We ran r2SCAN+rVV10 on bulk polar (Pca21) Hf0.5Zr0.5O2 (ordered alloy, at +1% biaxial strain in its (001) plane) (remark: not checked against measurements) and found that its spontaneous polarization normal to (001) (counted from cubic fluorite) is 51.4 μC/cm².